Calculated properties

MgCdZn₂Te₄ in Cm, +0.75% biaxial strain in the (001) plane by LDA -> V/N 30.4 Å³/atom
RuIr₃GeSi₃ in R3 by r2SCAN -> V/N 13.5 Å³/atom
Ge₂BiGaS₅ in P3m1 by rev-vdW-DF2 -> V/N 21.2 Å³/atom
V2S5 in Cmmm, at 0.5 GPa by PBE -> V/N 21.8 Å³/atom